| crystal | space group | case | theory | remark | defect formation enthalpy ΔH_f [eV] |
|---|---|---|---|---|---|
| trigonal Pb2CdS3 | P-3m1 | neutral lead vacancy (V(Pb)), pure-element reservoirs, 24-atom supercell | PET-OMat-S (machine-learned potential) | - | 2.18 |
| In4Ga3N7 | R3m | neutral In-on-Ga antisite (site 1 of 3), 42-atom cell, from the pure elements | r2SCAN+rVV10 | - | 0.76 |
| rhombohedral La6Rh2CoAu | R3 | neutral lanthanum vacancy (V(La)) (site 1 of 2), pure-element reservoirs, 30-atom supercell | WC | doubtful: it includes the strain energy of another functional's geometry | 1.63 |
| monoclinic TiSiNbGe3 | C2 | neutral silicon-on-niobium antisite (Si(Nb)), pure-element reservoirs, 36-atom supercell | r²SCAN | - | 4.42 |
| orthorhombic Ir2NiCu2Al3 | Cmm2 | neutral iridium-on-copper antisite (Ir(Cu)), pure-element reservoirs, 32-atom supercell | r²SCAN | - | -0.08 |
| cubic CsCdCl3 | Pm-3m | neutral Cs interstitial, 40-atom cell, from the pure elements | r2SCAN+rVV10 | - | 0.54 |
| orthorhombic Sr2Rh5Ge4 | Fmmm | neutral germanium-on-rhodium antisite (Ge(Rh)) (site 3 of 3), pure-element reservoirs, 33-atom supercell | r2SCAN+SOC | doubtful: it includes the strain energy of another functional's geometry | 2.37 |
| orthorhombic HfPtGe | Pnma | neutral hydrogen interstitial (H(i)), pure-element reservoirs, 24-atom supercell | rev-vdW-DF2 | doubtful: it includes the strain energy of another functional's geometry | 0.55 |
| In2GaP3 | Pmn21 | neutral Ga vacancy, 24-atom cell, from the pure elements | r²SCAN | - | 4.07 |
| cubic TlPdF3 | Pm-3m | neutral thallium-on-palladium antisite (Tl(Pd)), pure-element reservoirs, 40-atom supercell | r2SCAN+SOC | - | -1.18 |
| monoclinic Mg6CdZnO8 | C2/m | neutral oxygen vacancy (V(O)) (site 2 of 4), pure-element reservoirs, 32-atom supercell | PBEsol | - | 4.47 |
| Ba3SnN | P63/mmc | neutral Ba vacancy, 30-atom cell, from the pure elements | HSE06 | doubtful: it includes the strain energy of another functional's geometry | 3.07 |
| tetragonal Cu3SiTe4 | I-42m | neutral tellurium vacancy (V(Te)), pure-element reservoirs, 32-atom supercell | mBEEF | doubtful: it includes the strain energy of another functional's geometry | 1.98 |
| CaIrSn | P31m | neutral Ir vacancy (next to 3 Ca and 6 Sn), 27-atom cell, from the pure elements | PBEsol | - | 1.52 |
| cubic Li2CdGe | Fm-3m | neutral cadmium vacancy (V(Cd)), pure-element reservoirs, 32-atom supercell | r²SCAN | doubtful | 0.23 |
| hexagonal Mg3Pt3Al2 | P6_3/mcm | neutral native platinum interstitial (Pt(i)), pure-element reservoirs, 32-atom supercell | r²SCAN | - | 0.03 |
| Nb3WV2C6 | Pm | neutral V vacancy (site 1 of 2), 24-atom cell, from the pure elements | MACE-MPA-0 (machine-learned potential) | - | 4.21 |
| IrIn2O6 | Pnnm | neutral In vacancy, 36-atom cell, from the pure elements | SevenNet-l3i5 (machine-learned potential) | - | 5.96 |
| rhombohedral Ni3InSnSe2 | R-3m | neutral native selenium interstitial (Se(i)), pure-element reservoirs, 28-atom supercell | PBEsol | - | 2.71 |
| monoclinic MgSc2TaN4 | P2/m | neutral scandium vacancy (V(Sc)) (site 2 of 2), pure-element reservoirs, 32-atom supercell | optB86b-vdW | doubtful: it includes the strain energy of another functional's geometry | 5.59 |
| orthorhombic Pt7Cu5 | Pmm2 | neutral copper vacancy (V(Cu)) (next to 6 Cu and 6 Pt), copper-rich, 36 atoms/cell | r²SCAN | - | 1.10 |
| SrRhAuGa2 | P4/nmm | neutral Rh-on-Au antisite, 30-atom cell, from the pure elements | MACE-MPA-0 (machine-learned potential) | - | -0.12 |
| trigonal IrAgCu2Al4 | P3m1 | neutral aluminum-on-iridium antisite (Al(Ir)), pure-element reservoirs, 32-atom supercell | HSE06 | doubtful: it includes the strain energy of another functional's geometry | 3.59 |
| hexagonal LaPtAs | P6_3/mmc | neutral platinum-on-arsenic antisite (Pt(As)), pure-element reservoirs, 36-atom supercell | MS1 | doubtful: it includes the strain energy of another functional's geometry | 1.23 |